Calculated properties

At the r²SCAN molecular dynamics level, one impact of a neutral 50 eV Ar atom on clean m-HfO2(-111) (incident along the normal, aimed at a point 0.1 Å from the highest Hf atom, on a line that passes 1.69 Å from O at the top and 0.10 Å from Hf 0.9 Å below the top, slab at 0 K, depths below the host's highest atom, negative above it) (remark: the pseudopotentials make the closest collision's repulsion too high; one trajectory, not a mean) shows a distance from the impinging particle to its closest neighbor after 26.8 fs of simulation time of 1.66 Å, a distance from the impinging particle to its closest neighbor after 33.8 fs of simulation time of 2.54 Å, a distance from the impinging particle to its closest neighbor after 40.2 fs of simulation time of 2.90 Å and a distance from the impinging particle to its closest neighbor after 46.5 fs of simulation time of 3.32 Å.